First-principles data

Compound & Case & Functional & Remark & Result \\
\hline
amorphous InGaZnO4 (a-InGaZnO4) & O atom (bonded to 1 Ga and 2 Zn; to 1 In, 1 Ga and 2 Zn without the defect; 3.21 Å from the defect) at interstitial H (charge -1; as a hydroxyl; nearest metals Ga at 2.6 Å, Ga at 2.7 Å, In at 2.9 Å, Ga at 3.0 Å and Ga at 3.4 Å) & HSE06 on r²SCAN geometries & such values missed their lab check; a learned potential made the glass; metals trap two of the electrons, and in HSE06 such forms are almost never as stable as charge +1; includes a lasting rearrangement of the glass & quadrupole coupling C_Q of ¹⁷O -4.75 MHz \\
non-crystalline In–Ga–Zn oxide with [In]:[Ga]:[Zn] = 2:1:3 & O atom (neighbours Ga at 1.93 Å (which has 4 O), In at 2.08 Å (5 O), In at 2.23 Å (6 O); 1.95 Å from the defect) at an O vacancy (charge +2; the missing O was bonded to 3 In and 1 Zn; nearest metals In at 2.1 Å, In at 2.4 Å, In at 2.7 Å, Zn at 2.8 Å and Zn at 3.4 Å) & r²SCAN & such values missed their lab check; a learned potential made the glass; includes a lasting rearrangement of the glass & quadrupole coupling C_Q of ¹⁷O 5.14 MHz; field-gradient asymmetry η 0.82 \\
amorphous In-Zn-O with In:Zn = 1:3 & O atom (bonded to 4 Zn; 3.70 Å from the defect) at an O vacancy holding one H (charge -1; as H on metal; the missing O was bonded to 2 In and 2 Zn; nearest metals Zn at 2.1 Å, In at 2.2 Å, In at 2.3 Å, Zn at 2.8 Å and Zn at 3.0 Å) & HSE06 on r²SCAN geometries & such values missed their lab check; a learned potential made the glass; it may ionize in a larger cell; metals trap two of the electrons, and in HSE06 such forms are almost never as stable as charge +1 & quadrupole coupling C_Q of ¹⁷O -1.40 MHz \\
amorphous In-Ga-O with In:Ga = 3:1 & O atom (bonded to 3 In and 1 Ga; 2.67 Å from the defect) at an O vacancy with one H 3.6 Å away (charge -1; as H on metal; the missing O was bonded to 3 In and 1 Ga; the metals nearest to the vacant site are Ga at 1.3 Å, In at 1.7 Å, In at 2.6 Å, In at 2.6 Å and In at 3.7 Å) & HSE06 on r²SCAN geometries & such values missed their lab check; a learned potential made the glass; metals trap two of the electrons, and in HSE06 such forms are almost never as stable as charge +1 & quadrupole coupling C_Q of ¹⁷O 3.45 MHz \\
amorphous Ga2O3 (a-Ga2O3) & O atom (bonded to 3 Ga; to 4 Ga without the defect; 1.76 Å from the defect) at interstitial H (charge -1; as a hydroxyl; nearest metals Ga at 2.3 Å, Ga at 2.3 Å, Ga at 2.4 Å, Ga at 2.5 Å and Ga at 2.9 Å) & LAK on r²SCAN geometries & such values missed their lab check; a learned potential made the glass; metals trap two of the electrons; includes a lasting rearrangement of the glass & quadrupole coupling C_Q of ¹⁷O 4.40 MHz \\
amorphous In-Zn-O with In:Zn = 1:2 & O atom (bonded to 4 Zn; 3.37 Å from the defect) at interstitial H (charge -1; as H on metal; nearest metals Zn at 1.7 Å, Zn at 1.7 Å, Zn at 2.6 Å, Zn at 2.7 Å and Zn at 2.9 Å) & LAK on r²SCAN geometries & such values missed their lab check; a learned potential made the glass; usually not the lowest form at this charge; includes a lasting rearrangement of the glass & quadrupole coupling C_Q of ¹⁷O -2.95 MHz \\
non-crystalline In–Ga–Zn oxide with [In]:[Ga]:[Zn] = 1:4:1 & O atom (bonded to 3 Ga and 1 Zn at 1.88 to 2.49 Å), defect-free, quenched sample 3 & LAK on r²SCAN geometries & such values missed their lab check; a learned potential made the glass & quadrupole coupling C_Q of ¹⁷O 5.44 MHz \\
amorphous Ga-Zn oxide (Ga:Zn = 1:1) & O atom (bonded to 2 Ga and 1 Zn; 2.93 Å from the defect) at an O vacancy (charge 0; the missing O was bonded to 2 Ga and 1 Zn; nearest metals Ga at 1.5 Å, Ga at 1.7 Å, Zn at 2.5 Å, Ga at 3.5 Å and Ga at 3.8 Å) & LAK on r²SCAN geometries & such values missed their lab check; a learned potential made the glass & quadrupole coupling C_Q of ¹⁷O 4.45 MHz \\
amorphous Ga-Zn oxide (Ga:Zn = 1:2) & O atom (bonded to 4 Zn; 2.70 Å from the defect) at an O vacancy holding one H (charge +1; as H on metal; the missing O was bonded to 1 Ga and 3 Zn; nearest metals Ga at 1.7 Å, Zn at 2.2 Å, Zn at 2.3 Å, Zn at 2.6 Å and Zn at 3.4 Å) & LAK on r²SCAN geometries & such values missed their lab check; a learned potential made the glass & quadrupole coupling C_Q of ¹⁷O 1.27 MHz \\
amorphous In-Ga-O with In:Ga = 1:5 & O atom (bonded to 3 Ga at 1.87 to 2.03 Å), defect-free, quenched sample 8 & r²SCAN with semicore states & such values missed their lab check; a learned potential made the glass & quadrupole coupling C_Q of ¹⁷O 3.10 MHz \\
amorphous In-Zn-O with In:Zn = 5:1 & O atom (bonded to 4 In; 3.94 Å from the defect) at an O vacancy (charge 0; the missing O was bonded to 3 In; nearest metals In at 1.8 Å, In at 1.9 Å, In at 2.2 Å, Zn at 3.4 Å and Zn at 3.5 Å) & HSE06 on r²SCAN geometries & such values missed their lab check; a learned potential made the glass; it may ionize in a larger cell; includes a lasting rearrangement of the glass & quadrupole coupling C_Q of ¹⁷O -3.07 MHz \\
amorphous In-Zn-O with In:Zn = 1:5 & O atom (bonded to 1 In and 3 Zn; 1.71 Å from the defect) at interstitial H (charge +1; as a hydroxyl; nearest metals Zn at 2.4 Å, Zn at 2.4 Å, Zn at 2.5 Å, In at 2.7 Å and Zn at 2.7 Å) & HSE06 on r²SCAN geometries & such values missed their lab check; a learned potential made the glass & quadrupole coupling C_Q of ¹⁷O -2.88 MHz \\